First-principles data

According to SevenNet-l3i5 (machine-learned potential), D022 niobium trialuminide has an average volume per atom of 16 Å³ per atom.